rev-vdW-DF2 run on single Zr-for-Co substitution 2.1 Å under the mixed Al–Co termination of CoAl(110) finished: vertical offset of Zr above the highest atoms of the clean substrate = -1.64 Å, Δr(Zr) relative to the lattice site = 0.50 Å, nearest-neighbor Zr–Co distance = 2.44 Å, nearest-neighbor Zr–Al distance = 2.66 Å, Bader charge on Zr = 0.89 e, maximum host-atom displacement = 0.64 Å